| compound | system | method | remark | result |
|---|---|---|---|---|
| reaction Al(CH3)3* → Al(CH3)2* + CH3* on Al-terminated γ-TiAl(110) precovered with 4.4 N(CH3)2 per nm² | simulation cell of 1.37 nm² in the surface plane | optB88-vdW//rev-vdW-DF2 | the same calculation in rev-vdW-DF2 missed its lab check on clean surfaces' barriers; an adsorbed state may be short-lived; it may split as it lands; the saddle has no imaginary mode on a rigid slab; the layer rearranges into a higher form than its reference, and a lower one may exist | Ea from the adsorbed reactant 1.47 eV |
| Q³ α-cristobalite SiO2(101) surface (4.9 SiOH nm⁻²) | band of the Si-O stretch of OH bonded to Hf and Si (one mode per cell) at the reacting site after the step Si-O-H* + HfCl4 → Si-O-HfCl3* + HCl (earlier: SiCl4 binds at O-H and loses Cl as HCl, then H2O replaces the grafted group's Cl with OH, releasing HCl (three times)), lateral cell size 1.6 nm² | DFT-PBEsol | not checked against measurements; the product may have lower forms; rough, from few k-points | total in-plane IR intensity per cell (both components added) 84 km/mol |
| MoO2I2 on B-precovered Mo(321) (16.2 B/nm²) | simulation cell of 1.11 nm² in the surface plane | optB88-vdW//rev-vdW-DF2 | the same calculation in rev-vdW-DF2 missed its lab check on clean surfaces; it may split as it lands; the search may have missed a lower arrangement of the layer | adsorption energy (negative values indicate binding) -3.63 eV |
| uncharged aqueous species [Ge(H2PO4)(OH)(H2O)] | trigonal pyramidal, singlet, ligand bound by 1 phosphoryl O, protonated at phosphoryl O ×2; ligand, in any protonation state: phosphate | B3LYP-D4/C-PCM with no outer waters | - | largest harmonic wavenumber 3794 1/cm |